DFT results

trigonal strontium magnesium niobate (space group No. 164) was studied in HSE06, where its theoretical bandgap energy equals 4.25 eV. rhombohedral ordered W0.5Mo0.5O3 (space group No. 146) was studied in HSE06, where its theoretical bandgap energy equals 3.56 eV.